Simulation summary

At the rev-vdW-DF2//r2SCAN+rVV10 level, adsorbed H2 on Si(111):CH3 with every surface Si site bearing one CH3 (0.87 intact molecules per nm²) (remark: not checked against measurements) shows an E_slab+ads − E_slab − E_ads,free of -0.04 eV.